First-principles data

Formula & Symmetry & Case & Method & Remark & Result \\
\hline
B20 CrGe & - & -0.75% uniaxial strain along [111] & GGA-PBEsol & - & density of electronic states g(E) within roughly 0.2 eV on either side of the Fermi level 0.978 states/eV per atom; near-E$_F$ spin polarization 27.40 %; maximum local spin moment 0.736 μB; strain energy E$_s$ 0.593 meV/atom; uniaxial stress σ (positive in tension) -1.944 GPa \\
VPd$_6$In & P4/mmm & - & PBEsol+SOC & - & density of electronic states g(E) within roughly 0.2 eV on either side of the Fermi level 0.591 states/eV per atom; maximum local spin moment 0.500 μB; maximum magnitude of the site-projected orbital moment 0.008 μB \\
AlRh & C2/m & on the lattice of AlCu & GGA-PBEsol & - & density of electronic states g(E) within roughly 0.2 eV on either side of the Fermi level 0.514 states/eV per atom \\
ZrHf2Zn3 & P4/mmm & on the lattice of ZrTi2Zn3 & r2SCAN meta-GGA & - & density of electronic states g(E) within roughly 0.2 eV on either side of the Fermi level 0.184 states/eV per atom \\
TaPt$_2$Se$_3$Te$_3$ & Cm & at 8 GPa & DFT-LDA & - & density of electronic states g(E) within roughly 0.2 eV on either side of the Fermi level 0.489 states/eV per atom \\
Mg$_3$Pt$_2$Cd$_2$ & R$\bar{3}$m & - & HSE06 hybrid DFT & - & density of electronic states g(E) within roughly 0.2 eV on either side of the Fermi level 0.307 states/eV per atom \\
Fe$_5$Co$_2$Ni & R3m & - & HSE06 hybrid DFT & - & density of electronic states g(E) within roughly 0.2 eV on either side of the Fermi level 0.217 states/eV per atom; near-E$_F$ spin polarization 6.50 %; maximum local spin moment 3.312 μB \\
In$_6$Ag$_2$Ga & P$\bar{3}$m1 & on the lattice of Mg6Ag2Ga & AM05 & - & density of electronic states g(E) within roughly 0.2 eV on either side of the Fermi level 0.333 states/eV per atom \\
Cu$_7$Cd & Fm$\bar{3}$m & on the lattice of Cu7In & GGA-PBEsol & - & density of electronic states g(E) within roughly 0.2 eV on either side of the Fermi level 0.314 states/eV per atom \\
InBi & P4/nmm & +2.4% biaxial strain in the (110) plane & HSE06 hybrid DFT & doubtful: the k-mesh, or the interpolation on it, may be too coarse & density of electronic states g(E) within roughly 0.2 eV on either side of the Fermi level 0.127 states/eV per atom \\
Sr$_2$Zn$_3$Ga$_4$Sn & P$\bar{4}$m2 & - & GGA-PBEsol & - & density of electronic states g(E) within roughly 0.2 eV on either side of the Fermi level 0.344 states/eV per atom \\
Cr$_2$Mn$_3$Al & P4/mmm & - & SCAN & - & density of electronic states g(E) within roughly 0.2 eV on either side of the Fermi level 0.467 states/eV per atom \\
La$_4$Ag$_5$Au & Amm2 & - & optPBE-vdW & - & density of electronic states g(E) within roughly 0.2 eV on either side of the Fermi level 0.924 states/eV per atom \\
PbCdS2 & P4/mmm & - & DFT-LDA & - & density of electronic states g(E) within roughly 0.2 eV on either side of the Fermi level 0.153 states/eV per atom; average Fermi velocity 6.995 10⁵ m/s \\
Ag7In & Fmmm & on the lattice of Ag7Al & rev-vdW-DF2 & - & density of electronic states g(E) within roughly 0.2 eV on either side of the Fermi level 0.274 states/eV per atom \\
Mg$_2$Sc$_6$N & Fm$\bar{3}$m & - & HSE06 hybrid DFT & - & density of electronic states g(E) within roughly 0.2 eV on either side of the Fermi level 0.544 states/eV per atom; Voigt–Reuss–Hill shear modulus 49.69 GPa; VRH Young's modulus 118.8 GPa; elastic constant C$_{11}$ 107.7 GPa; elastic constant C$_{12}$ 43.56 GPa; elastic constant C$_{44}$ 66.67 GPa \\
Ir$_5$Al & P4/mmm & on the lattice of Au5Al & LDA (VWN) & - & density of electronic states g(E) within roughly 0.2 eV on either side of the Fermi level 1.391 states/eV per atom \\
Co3Pd2Si5 & C2/m & - & r2SCAN meta-GGA & - & density of electronic states g(E) within roughly 0.2 eV on either side of the Fermi level 0.411 states/eV per atom \\
PdNb$_2$Te$_6$ & C2/m & -4.5% uniaxial strain along [010], other dimensions held & r2SCAN meta-GGA & - & density of electronic states g(E) within roughly 0.2 eV on either side of the Fermi level 0.212 states/eV per atom \\
InBAsSb & P4/mmm & - & r2SCAN meta-GGA & - & density of electronic states g(E) within roughly 0.2 eV on either side of the Fermi level 0.468 states/eV per atom; average Fermi velocity 9.871 10⁵ m/s; Voigt–Reuss–Hill shear modulus 34.42 GPa; VRH Young's modulus 89.64 GPa; elastic constant C$_{11}$ 154.6 GPa; elastic constant C$_{12}$ 74.02 GPa \\
anti-ThCr2Si2-type Gd$_2$BiO$_2$ & - & +1.5% shear strain between [100] and [001] & r2SCAN meta-GGA & - & density of electronic states g(E) within roughly 0.2 eV on either side of the Fermi level 0.124 states/eV per atom; near-E$_F$ spin polarization -3.31 %; maximum local spin moment 6.754 μB \\
ScPt$_5$As & P4/mmm & on the lattice of ScPt5P & HISS & - & density of electronic states g(E) within roughly 0.2 eV on either side of the Fermi level 0.091 states/eV per atom \\
LaMo$_2$SiGeC & P4mm & - & r2SCAN+SOC & - & density of electronic states g(E) within roughly 0.2 eV on either side of the Fermi level 0.426 states/eV per atom \\
ordered Ba$_{0.5}$Ca$_{0.5}$Zn & R3m & - & r2SCAN+SOC & - & density of electronic states g(E) within roughly 0.2 eV on either side of the Fermi level 0.855 states/eV per atom; average Fermi velocity 3.316 10⁵ m/s \\